{"formula": "Ga3AlP3As", "sg": "No. 6", "case": "neutral missing P atom (next to 4 Ga), 32-atom cell, from the pure elements", "xc": "PET-OMat-S (machine-learned potential)", "E_f [eV]": 2.97}
{"formula": "Cu6BiO8", "sg": "No. 225", "case": "neutral missing Cu atom, 30-atom cell, from the pure elements", "xc": "HSE", "remark": "doubtful: it includes the strain energy of another functional's geometry", "E_f [eV]": 1.15}
{"formula": "Ca2RuRh3Si4", "sg": "No. 115", "case": "neutral missing Ca atom, 30-atom cell, from the pure elements", "xc": "r²SCAN", "E_f [eV]": 3.70}
{"formula": "ScMnFe4", "sg": "No. 216", "case": "neutral Fe antisite on the Mn site, 24-atom cell, from the pure elements", "xc": "r²SCAN", "E_f [eV]": -0.07}
{"formula": "MgLaPtGe2", "sg": "No. 119", "case": "neutral La antisite on the Mg site, 25-atom cell, from the pure elements", "xc": "r2SCAN+SOC", "E_f [eV]": 1.16}
{"formula": "BaMg4Ge2Si", "sg": "P4/mmm", "case": "neutral Si vacancy, 32-atom cell, from the pure elements", "xc": "r²SCAN", "E_f [eV]": 2.12}
{"formula": "Ba3In2O5Se", "sg": "No. 123", "case": "neutral missing Ba atom (12-fold site), 33-atom cell, from the pure elements", "xc": "GGA-PBEsol", "E_f [eV]": 7.26}
{"formula": "Hf2ZrC2N", "sg": "No. 164", "case": "neutral N antisite on the C site, 24-atom cell, from the pure elements", "xc": "HSE", "remark": "doubtful: it includes the strain energy of another functional's geometry", "E_f [eV]": -1.61}
{"formula": "In7N2PAs4", "sg": "No. 44", "case": "neutral P antisite on the In site (site 1 of 7), 28-atom cell, from the pure elements", "xc": "GGA-PBEsol", "E_f [eV]": 0.22}
{"formula": "Hf2NiSi3", "sg": "No. 69", "case": "neutral missing Ni atom, 36-atom cell, from the pure elements", "xc": "r2SCAN-L", "remark": "doubtful: it includes the strain energy of another functional's geometry", "E_f [eV]": 1.17}
{"formula": "Ga4As3Sb", "sg": "No. 121", "case": "neutral Ga antisite on the As site (site 1 of 2), 40-atom cell, from the pure elements", "xc": "optB88-vdW", "remark": "doubtful: it includes the strain energy of another functional's geometry", "E_f [eV]": 1.68}
{"formula": "ScTiCu4Al2", "sg": "No. 123", "case": "neutral Sc antisite on the Cu site, 32-atom cell, from the pure elements", "xc": "HSE", "remark": "doubtful: it includes the strain energy of another functional's geometry", "E_f [eV]": 2.31}
{"formula": "CaPtZnAl2", "sg": "No. 107", "case": "neutral O interstitial defect, 25-atom cell, from the pure elements", "xc": "GGA-PBEsol", "E_f [eV]": -3.42}
{"formula": "Ca2SnBiO6", "sg": "R3", "case": "neutral Sn-on-Ca antisite (site 1 of 2), 30-atom cell, from the pure elements", "xc": "r²SCAN", "E_f [eV]": 1.52}
{"formula": "Ba2AgGa4Ge3", "sg": "No. 115", "case": "neutral missing Ba atom, 30-atom cell, from the pure elements", "xc": "r²SCAN", "E_f [eV]": 2.90}
{"formula": "ScAgZrS4", "sg": "Imma", "case": "neutral Zr vacancy, 28-atom cell, from the pure elements", "xc": "HSE", "remark": "doubtful: it includes the strain energy of another functional's geometry", "E_f [eV]": 10.80}